| compound | symmetry | case | theory | remark | result |
|---|---|---|---|---|---|
| clean (110) surface of molybdenum | - | band of the antisymmetric Mo-N stretch of N bonded to C and three Mo (the lower in wavenumber of 2 such; one mode per cell) at the reacting site after the step NMe2* → NMe* + CH3* (earlier: NMe2 is adsorbed alone), 1.1 nm² cell | rev-vdW-DF2 | such values missed their lab check in r2SCAN+rVV10; the product may have lower forms | wave number (harmonic) 356 cm-1 |
| AlN | P63mc | C on Al's site at the threading edge (a-type) dislocation, Burgers vector 1/3⟨11-20⟩, line along [0001], glide plane (1-100), core structure: 4 ring, one defect per 10.0 Å of line | HSE06 on r2SCAN geometries | not checked against measurements | most stable charge state at the dislocation core with the Fermi level at mid-gap 1 e; stable q (bulk site, E_F − E_V = E_g/2) 1 e; +1/0 charge-state transition energy at the dislocation core, referenced to the bulk valence band edge 3.54 eV; charge transition level ε(+1/0) in the bulk, relative to the VBM 3.95 eV; charge transition level ε(0/-1) in the bulk, relative to the VBM 3.99 eV |
| baddeleyite-type hafnium(IV) oxide | - | Sc_Hf–H_i, in its lowest form at each charge | hybrid DFT (HSE06) | not checked against measurements | V_rel (q = 0) 0.1 Å3; rate of change of formation energy with (001) in-plane biaxial tensile strain at charge 0 -43 meV/%; dE_f/dε (uniaxial stress ∥ [100], tensile ε > 0, q = 0) -19 meV/% |
| (0001)-oriented β-Si3N4 capped with F and NH at respective areal densities of 6.0 and 6.0 per nm² | - | etch step (*N)SiF3 + COF2(g) → *N(COF) + SiF4(g) (COF2 breaking the last Si-N back bond; once the site has reacted with 2 HF), 1.50 nm² cell | r2SCAN+rVV10 | this method missed its lab check on barriers | energy barrier from the adsorbed reactants to the transition state 2.54 eV; ΔE_TS vs. isolated reactants 2.12 eV; E(TS) − E(adsorbed products) 3.36 eV; largest forward energy span between any two states of the reaction profile, including desorption 2.54 eV |
| 4H-carborundum | - | point defect Au_Si, 4H polytype, charge -1, spin 1, on the hexagonal site of Si, about Cs symmetry, nucleus: C with 4 Si at 1.87 to 1.89 Å, 4.78 Å from the atom with the most spin, mean of 2 alike | PBEsol on HSE06 geometries | the ground state is unsure | carbon-13 contact hyperfine coupling 8.29 MHz; axial component b of the carbon-13 hyperfine tensor (A∥ = a + 2b) 1.84 MHz; spin-up minus spin-down electron count in the atom's Voronoi cell 0.035 electrons |
| hexagonal gallium mononitride | - | Mn_Ga–O_N, charge 0, spin 5/2, about Cs symmetry, nucleus: Ga with 4 N at 1.90 to 1.96 Å, 3.2 Å from the atom with the most spin | r2SCAN on HSE06 geometries | the isotropic part lacks core polarization; in a test radical the isotropic part was over 25% off the all-electron value | isotropic hf interaction constant a of ⁶⁹Ga 10.5 MHz; anisotropic part (A∥ − a_iso)/2 of the ⁶⁹Ga hyperfine interaction 0.71 MHz |
| gas-phase dissociative ionization e⁻ + WO2(NEt2)2 → WO2(NEt2) + NEt2⁺ (rearranged) + 2 e⁻ | - | - | r2SCAN-D4//ωB97X-D3(BJ) | not checked against measurements | thermodynamic threshold (T = 0 K) 8.98 eV |
| OH-terminated SiO2(101) (α-cristobalite, single silanols, 4.9 OH nm⁻²) | - | etch step (*O)3Si(NH2) + HF(g) + H2O(g) → (*O)2SiF(NH2) + *OH + H2O(g) (HF breaking the Si-O back bond, with H2O as the proton's relay), 1.63 nm² cell | RPBE//r2SCAN+rVV10 | r2SCAN+rVV10 missed its lab check on barriers; a proton is already shared or passed in the adsorbed state; other bonds change too | energy barrier from the adsorbed reactants to the transition state 1.66 eV |
| monoclinic zirconium(IV) oxide | P2_1/c | point defect Co_Zr, charge -2, spin 3/2, about C1 symmetry, nucleus: Co with 6 O at 2.06 to 2.32 Å, part of the defect and with the most spin | DD-PBE0 on HSE06 geometries | - | spin-up minus spin-down electron count in the atom's Voronoi cell 2.750 electrons |
| alpha-aluminum(III) oxide | R-3c | F_O–Ge_Al, charge +1, spin 1/2, about C1 symmetry, nucleus: O with 1 Ge at 1.88 Å and 3 Al at 1.89 to 2.05 Å, 1.88 Å from the atom with the most spin | DD-PBE0 on HSE06 geometries | this charge is never the stable one | ¹⁷O isotropic hyperfine coupling constant -8.00 MHz; ¹⁷O dipolar hyperfine coupling T (A∥ = a_iso + 2T) -3.32 MHz; spin-up minus spin-down electron count in the atom's Voronoi cell 0.015 electrons |
| bilayer of GaSe-type Ga2SSe (S-Ga-Ga-Se from the bottom) on GaSe in AbbA CbbC stacking | - | sites lettered from the bottom, anions in capitals, strained to a common lattice | HSE06-D3(BJ) on r2SCAN+rVV10 geometries | not checked against measurements; sensitive to the layer spacing, which this method didn't relax | relative stacking energy (reference: AbbA BaaB) -4.57 meV per unit cell |
| amorphous Al2O3 on amorphous In3GaZn2O8 | - | O atom (bonded to 2 Al at 1.72 to 1.83 Å and 1 Zn at 1.92 Å; 0.6 Å into the amorphous Al2O3 from the interface) in a stack | PBEsol ΔSCF on HSE06 geometries | atoms' shifts narrowly missed their lab check; one small model of the interface | O 1s CLS vs. mean BE inside a-Al2O3 -0.51 eV; O 1s BE shift due to initial-state effects, relative to the average BE inside the a-Al2O3 layer -0.12 eV; O 1s binding-energy shift due to final-state effects (reference: average line inside the amorphous Al2O3 film) -0.39 eV |
| amorphous In-Ga-Zn oxide (In:Ga:Zn = 1:4:1) | - | O atom (bonded to 3 Ga; 2.73 Å from the defect) at an O vacancy with one H 3.1 Å away (charge -1; as H on metal; the missing O was bonded to 3 Ga; the metals nearest to the vacant site are Ga at 1.6 Å, Ga at 2.3 Å, Ga at 2.6 Å, Ga at 3.0 Å and Zn at 3.2 Å) | DFT (r2SCAN) | such values missed their lab check; a learned potential made the glass; it may ionize in a larger cell; metals trap two of the electrons, and in HSE06 such forms are almost never as stable as charge +1; includes a lasting rearrangement of the glass | NQCC C_Q for ¹⁷O 5.61 MHz; quadrupole asymmetry parameter η 0.78 |
| heavily doped GaP (F-43m) with 1.56% substitution of P by Te ([Te] = 3.9×10²⁰ cm⁻³) | - | periodic array of neutral dopants, at the undoped r2SCAN lattice, no spin-orbit coupling | TASK on r2SCAN geometries | the same calculation in HSE06 missed its lab check | computed shift in band-gap energy when the undoped host is given as many electrons, balanced by a uniform positive background charge -0.013 eV |
| elemental silicon | Fd-3m | silver replacing silicon at the Frank partial dislocation bordering an inserted extra plane, Burgers vector 1/3⟨111⟩, line along ⟨110⟩, fault plane (111), core structure: 5/7 ring, with every atom fourfold, one defect per 15.4 Å of line | HSE06 on r2SCAN geometries | not checked against measurements | most stable charge state at the dislocation core with the Fermi level at mid-gap -1 e; stable q (bulk site, E_F − E_V = E_g/2) 0.00 e; charge transition level ε(+1/0) in the bulk, relative to the VBM 0.16 eV; charge transition level ε(0/-1) in the bulk, relative to the VBM 0.78 eV; charge transition level ε(-1/-2) in the bulk, relative to the VBM 1.13 eV |
| tantalum(III) nitride | P-62m | Br bound to the Ta vacancy, the lowest of the inequivalent Ta sites, Br next to 6 N and 1 Ta, including the vacancy's formation, Br taken from HBr with release of H2, removed Ta referred to the pure element | PBEsol on rescaled r2SCAN geometries | not checked against measurements | solution energy without ZPE correction 7.18 eV; zero-point-corrected dissolution energy (zero-point term from r²SCAN) 7.19 eV |
| gas-phase abstraction Pt(CH3)2(cod) + O → Pt(CH2)(CH3)(cod) + OH | - | cod: 1,5-cyclooctadiene | PBE0-D3(BJ)//ωB97X-D3(BJ) | the same calculation in ωB97M-V missed its lab check on transition metals' reaction enthalpies | molar reaction enthalpy Δ_rH at T = 298 K -32.4 kJ/mol |
| aqueous equilibrium [Sn(H2O)5]²⁺ + I⁻ ⇌ [SnI(H2O)5]⁺ | - | - | PBE0-D3(BJ)/SMD//B3LYP-D4 with 12 explicit outer waters | the same calculation in ωB97M-V/SMD missed its lab check; the method's mean absolute error on like measurements is 3.3 log units | log10 of the complex formation constant at 25 °C -2.8 |
| amorphous In-Ga-Zn oxide (In:Ga:Zn = 1:2:1) | - | Ga atom (bonded to 4 O; 3.78 Å from the defect) at interstitial H (charge +1; as a hydroxyl; nearest metals Ga at 2.4 Å, Ga at 2.4 Å, Zn at 2.6 Å, Zn at 2.7 Å and In at 2.8 Å) | HSE06 on r2SCAN geometries | such values missed their lab check; a learned potential made the glass | ⁷¹Ga C_Q 12.5 MHz |
| O_i close to the Si(001)–Si4O5N2 boundary | - | 2.7 Å into the amorphous Si4O5N2 from interface 1, bonded to 1 N + 1 Si at charge 0, bonded to 2 Si at charge -2, Fermi level at the VBM of Si, against O2 molecules | DFT (r2SCAN) | one site in one model; not checked against measurements | defect formation energy in charge state 0 0.14 eV; defect formation energy in charge state -2 0.39 eV |
| clean (0001) surface of cobalt | - | surface Co atom (bonded to H and 9 Co; level with the adsorbate-free surface's top heavy atom; one of 6 alike) beside the adsorbed product of the step SiH2* → SiH* + H* (earlier: SiH4 dissociates at its bond to H, then the fragment gives H to the face), coverage 1.19 per nm² | PBEsol ΔSCF on r2SCAN+rVV10 geometries | its lab check passed, but had no case like this; the product may have lower forms; about the mean of a spin-split line | Co 2p3/2 relative binding energy (substrate line set to zero) -0.16 eV |
| InGaZnO4 quenched into the amorphous state at 270 K ps⁻¹ | - | O atom (neighbours Ga at 1.83 Å (which has 5 O), Ga at 1.89 Å (5 O), In at 2.13 Å (5 O)), defect-free, quenched sample 5, rearranged to a lower form, 1 eV broadening, energy scale calibrated to ZnO's measured peak | r2SCAN with a full core hole | not checked against measurements; a learned potential made the glass | O K-edge absorption cross section at the 1st of 2 peaks 1.06 Mb; absolute height of the 2nd of 2 peaks in the oxygen K-edge absorption spectrum 0.75 Mb |
| amorphous oxide of Ga and Zn in the atomic ratio 5:1 | - | O atom (bonded to 3 Ga; 3.46 Å from the defect) at an O vacancy (charge 0; the missing O was bonded to 3 Ga; nearest metals Ga at 1.6 Å, Ga at 1.7 Å, Ga at 2.1 Å, Zn at 2.8 Å and Ga at 3.0 Å) | DFT (r2SCAN) | not checked against measurements; a learned potential made the glass; with the core hole its sign may differ | ΔE_B(O 1s, initial state) with respect to the pristine-film O average -0.40 eV; initial-state O 1s core-level binding energy shift relative to the same atom in the defect-free structure -0.05 eV |
| the reaction Ru(CO)4* → Ru(CO)3* + CO* on Ru/Si-terminated CsCl-type RuSi(110) precovered with 6.2 CH3 per nm² | - | 0.97 nm² cell | r2SCAN+rVV10//rev-vdW-DF2 | the same calculation in rev-vdW-DF2 missed its lab check on clean surfaces' barriers; the surface itself rearranges; the layer rearranges into a higher form than its reference, and a lower one may exist; no saddle, as the path falls straight to the products; the top lies below the separated reactants or products | apparent activation energy along the proposed path, relative to the reactant in the gas phase -3.36 eV |
| AuAl2 | Fm-3m | Li migration by the vacancy mechanism, on Al's site, paired with a vacancy of Al | DFT (r2SCAN) | this method missed its lab check | extrinsic diffusion activation energy (fixed vacancy concentration) 1.04 eV |
| H interstitial (H_i) near the interface, o-HfO2(100) on a-SiO2 | - | 1.5 Å into the amorphous SiO2 from interface 2, bonded to 1 O at charge +1, bonded to 1 Hf + 1 Si at charge -1, Fermi level at the VBM of orthorhombic HfO2, against H2 molecules | hybrid DFT (HSE06) | one site in one model; its depth differs with its charge; not checked against measurements | defect formation energy in charge state -1 4.64 eV |
| ZrN | Fm-3m | free-standing 2.29 nm thick (100) film, 10 atomic layers | PBEsol + non-self-consistent spin-orbit coupling on rescaled r2SCAN geometries | - | density of states at the Fermi level 0.332 states/(eV atom) |
| HCO on C2H5-precovered Ru(0001) (5.9 C2H5/nm²) | - | 1.02 nm² cell | rev-vdW-DF2 | this method missed its lab check on clean surfaces; the layer rearranges into a higher form than its reference, and a lower one may exist; an adsorbed state may be short-lived | reaction energy to form it from the gases CH4, H2O and H2 1.72 eV; E_ads − E_ads(clean surface), positive if weaker 0.58 eV |
| hydrolytic cleavage of the Si-O linkage of Si(CH2OH)(OH)2-OSiH3 by H3O⁺(aq) (cluster model, low-k film or silane monolayer) | - | 3 further explicit waters, etchant at 1 mol/L, associative path | ωB97M-V/C-PCM//B3LYP-D4 | this method missed its lab check; probably too high, as the hydronium must stay beside the bond | free energy of activation ΔG_act (25 °C, max. rise from reactants or any prior minimum) 75.3 kJ/mol; per-bond log10 TST rate (rate in s⁻¹) for 1 M etchant at T = 25 °C -0.4 |
| zinc-blende SiGe | F-43m | point defect Co_i, an ordered alloy, charge 0, spin 3/2, about Td symmetry, nucleus: Si with 4 Ge at 2.40 Å, 9.9 Å from the atom with the most spin, mean of 12 alike | DD-PBE0 on HSE06 geometries | - | spin-up minus spin-down electron count in the atom's Voronoi cell 0.007 electrons |
| α-gallium sesquioxide | R-3c | vanadium substitutional on Ga | G₀W₀@r2SCAN + r2SCAN relaxation energies | less sure for a partly filled d or f shell; the host's gap may be too narrow; not converged with the cell's size; not checked against measurements | (2+/1+) charge transition level above the VBM 2.28 eV |
| hydroxylated hexagonal La2O3(0001), with 10.0 OH per nm² | - | reaction O-Ta(NtBu)(NEt2)2* + H2O → O-Ta(NtBu)(NEt2)(OH)* + HNEt2 (co-reactant's ligand exchange; following O-H* + Ta(NtBu)(NEt2)3 → O-Ta(NtBu)(NEt2)2* + HNEt2; the grafted Ta is bonded to one O and one OH of the surface), 1.20 nm² cell | r2SCAN+rVV10 | this method missed its lab check on barriers; the barrier may be largely the molecule's release from another site | activation barrier from the adsorbed state 0.24 eV; energy of the transition state above the separated reactants -0.61 eV; reverse activation barrier measured from the adsorbed final state 0.36 eV; maximum uphill energy along the full pathway through desorption, from any state to any later one 0.52 eV |